## NbIn3N4 [Pm-3m], neutral Nb-on-In antisite, 32-atom cell, chemical potentials of the pure elements
DFT-PBEsol results
formation energy: -3.36 eV